First-principles data

* Ti2SbTe2 [R-3m], neutral Te vacancy, 35-atom cell, from the pure elements: r2SCAN+D3(BJ)+SOC (remark: doubtful: it includes the strain energy of another functional's geometry) formation energy 2.83 eV
* In5AgMg4 [No. 123], neutral In vacancy defect (Vac_{In}) (site 3 of 3), 40-atom host supercell, chemical potentials taken from the elemental phases: DFT-r2SCAN formation energy 1.04 eV
* CaSb2O4 [No. 12], neutral interstitial H (H_{i}), 28-atom host supercell, chemical potentials taken from the elemental phases: DFT (LDA) (remark: doubtful: it includes the strain energy of another functional's geometry) formation energy 0.94 eV
* ZnNbF6 [R-3], neutral Nb vacancy, 32-atom cell, from the pure elements: SevenNet-0 (machine-learned potential) formation energy 7.14 eV
* HgNaRbF6 [No. 149], neutral F self-interstitial (F_{i}), 27-atom host supercell, chemical potentials taken from the elemental phases: DFT-r2SCAN formation energy -0.24 eV
* SnGe2SiO8 [No. 65], neutral antisite Sn on the Ge sublattice (Sn_{Ge}), 24-atom host supercell, chemical potentials taken from the elemental phases: DFT (LDA) (remark: doubtful: it includes the strain energy of another functional's geometry) formation energy 0.31 eV
* Ni2Ir7Y3 [No. 12], neutral Ir vacancy defect (Vac_{Ir}) (7-fold site), 36-atom host supercell, chemical potentials taken from the elemental phases: DFT-r2SCAN formation energy 2.05 eV
* Zn2Pd9V [No. 123], neutral antisite vanadium on the Zn sublattice, 48-atom host supercell, chemical potentials taken from the elemental phases: DFT-PBEsol formation energy -0.22 eV
* Nb2Ta5Ti [No. 139], neutral antisite Nb on the Ta sublattice (Nb_{Ta}) (next to 8 Ta), 32-atom host supercell, chemical potentials taken from the elemental phases: vdW-DF2 (remark: doubtful: it includes the strain energy of another functional's geometry) formation energy -0.05 eV
* monoclinic Rb3KAg2P2 [#6], neutral potassium-on-rubidium antisite defect (site 1 of 3), relative to the pure elements, supercell of 32 atoms: DFT (LDA) (remark: doubtful: it includes the strain energy of another functional's geometry) formation energy 0.01 eV
* CdZn5S3Se3 [R3], neutral S vacancy (site 1 of 3), 24-atom cell, from the pure elements: DFT-HSE06 formation energy 3.87 eV
* HfV3C4 [R-3m], neutral Hf-on-V antisite (site 1 of 2), 32-atom cell, from the pure elements: DFT-r2SCAN formation energy -0.42 eV